Compound  Case  Method  Shortest centre–ligand La–Cl bond distance [angstrom]  Longest centre–ligand distance r_max(La–Cl) [angstrom]  Internuclear separation R(La–N) [angstrom]  Smallest chlorine–lanthanum–chlorine angle [deg]  Largest Cl–La–Cl bond angle [deg]  Smallest Cl–La–N valence angle [deg]
gaseous LaCl3(py)  name: trichloro(pyridine)lanthanum  ωB97X-D3(BJ)  2.617  2.629  2.584  117  123  92